| crystal | symmetry | case | theory | remark | surface energy [J/m2] |
|---|---|---|---|---|---|
| monoclinic TiReO4 | No. 13 | (011) slab | r2SCAN+rVV10 | - | 1.69 |
| In4AsP3 | P-43m | (210) surface | r2SCAN+rVV10 | - | 1.03 |
| trigonal TiNb2C3 | No. 164 | (01-14) slab | r²SCAN | - | 1.59 |
| tetragonal Hf3TiNi4Ge4 | No. 121 | (213) slab, ISPIN = 1 | r²SCAN | may be polar | 2.39 |
| D024 ZrPt3 | - | (0001) slab | r2SCAN+rVV10 | - | 2.27 |
| Sr4Ga8Ge15 | R3 | (3-2-12) surface | r2SCAN+rVV10 | may be polar | 0.96 |
| hexagonal Si5C2N4 | No. 185 | (10-11) slab | r²SCAN | may be polar | 3.17 |
| orthorhombic LaLuSc2O6 | No. 26 | (100) slab | r²SCAN | - | 1.33 |
| orthorhombic Ti2PoO6 | No. 60 | (310) slab | r²SCAN | - | 0.79 |
| tetragonal FeNi2Pt | No. 123 | (110) slab | r²SCAN | - | 2.40 |
| orthorhombic CS2 | No. 64 | (110) slab | r2SCAN+rVV10 | - | 0.11 |
| rhombohedral Pt5Al2O4 | No. 160 | (0001) slab | r²SCAN | - | 1.27 |
| monoclinic Be2B3C2N7 | No. 8 | (010) slab | r2SCAN+rVV10 | - | 2.96 |
| orthorhombic NiSO4 | No. 63 | (011) slab | r²SCAN | - | 0.66 |
| triclinic TlNbI3Br2Cl | No. 1 | (101) slab | r2SCAN+rVV10 | may be polar | 0.22 |
| monoclinic Ag2HgSiTeS3 | No. 8 | (010) slab | r2SCAN+rVV10 | - | 0.46 |
| cubic TlLaTeSe | No. 216 | (100) slab | r²SCAN | - | 0.29 |
| tetragonal LiCu2AlS4 | No. 82 | (123) slab | r²SCAN | - | 0.50 |
| orthorhombic ordered HgAs1.5P0.5 | No. 19 | (103) slab | r²SCAN | - | 0.36 |
| tetragonal Ni2Cu3Zn4Ga | No. 123 | (111) slab, ISPIN = 1 | r²SCAN | - | 1.48 |
| orthorhombic GeAs2S | No. 31 | (001) slab | r2SCAN+rVV10 | - | 0.47 |
| orthorhombic Ba3Bi2O | No. 63 | (130) slab | r2SCAN+rVV10 | - | 0.50 |
| Sr3Al2O6 | P21212 | (101) surface | r²SCAN | - | 1.07 |
| Pd6TeS8 | Fm-3m | (111) surface | r2SCAN+rVV10 | - | 0.66 |
| tetragonal LiGaS2 | No. 122 | (101) slab | r2SCAN+rVV10 | - | 0.73 |
| NaVO3 | R-3 | (10-14) surface | r2SCAN+rVV10 | - | 0.58 |
| hexagonal Ga2Al7As9 | No. 185 | (20-21) slab | r2SCAN+rVV10 | may be polar | 1.15 |
| rhombohedral Pt4ZnSi3 | No. 146 | (11-23) slab | PBEsol | - | 1.14 |
| rhombohedral Tl2SrTe2 | No. 166 | (0001) slab | r2SCAN+rVV10 | - | 0.22 |
| MgHf3B8 | Pmmm | (112) surface | r²SCAN | - | 2.72 |
| hexagonal InAlO3 | No. 194 | (10-10) slab | r²SCAN | - | 1.17 |
| orthorhombic Pb2HfSe4 | No. 55 | (100) slab | r2SCAN+rVV10 | perhaps lowered by a distortion | 0.36 |